Computed values

With rVV10, we obtain for a nanosheet of PtSSe (R-3m, #166) (1 layer) (remark: doubtful) an electron affinity of 4.32 eV.

Calculations on the (100) surface of SrYGa4 (I-4m2) (4.2 Å film) with r2SCAN meta-GGA yield a mean distance to the nearest neighbour of 2.681 Å, a distance between the film's outermost nuclei of 2.992 Å and a shortest distance between two atoms of 2.451 Å.

Calculations on the point defect Rh_Mg in huanzalaite (MgWO4) (1 in 4) with HSE06 hybrid DFT yield a computed gap between filled and empty levels of 1.174 eV, a net spin moment of the cell of 1 μB and a largest spin moment on one atom of 0.693 μB.

Calculations on the neutral point defect Vac_Zr (site 1 of 2) in Zr3Cr2N5 (C2/m, #12) (30-atom cell) with DFT (PBEsol) yield a density of states within about 0.4 eV of the Fermi level of 0.217 states/eV per atom, a spin polarisation near the Fermi level of -44.92 %, a net spin moment of the cell of 13.01 μB and a largest spin moment on one atom of 2.151 μB.

With DFT (PBEsol), we obtain for the (10-10) facet of MgLaAu4Zn2 (R-3m, #166) (6.4 Å film) a work function of 3.86 eV.

With r2SCAN meta-GGA, we obtain for the (110) facet of Hf4C3N (P4/mmm, #123) (6.9 Å film) a surface energy of 1.84 J/m².

With HSE06 hybrid DFT, we obtain for Cs substituting for Ba in BaCrS2 (P4/nmm) (1 in 8) a computed widest gap near the Fermi level of 1.044 eV, a computed gap between filled and empty levels of 1.044 eV, a net spin moment of the cell of 1 μB and a largest spin moment on one atom of 3.511 μB.

Calculations on the point defect Mg_Hf in Hf2S (P63/mmc, #194) (1 in 16) with AM05 yield a density of states within about 0.4 eV of the Fermi level of 0.383 states/eV per atom.

With PBEsol+D3, we obtain for the (010) surface of MgCu2SiSSe3 (Cm) (7.9 Å film) an electron affinity of 3.83 eV.

With HSE06 hybrid DFT, we obtain for Na substituting for Ta in 1T-TaS2 (P-3m1) (25% Na) a density of states within about 0.4 eV of the Fermi level of 0.060 states/eV per atom.

With TM, we obtain for the (11-20) facet of Al2BP2As (P3m1, #156) (3.7 Å film) a computed smallest direct gap of 1.780 eV.

Calculations on the (110) facet of MnFeAs (F-43m, #216) (7.7 Å film) with DFT (PBEsol) (remark: doubtful) yield a work function of 4.55 eV.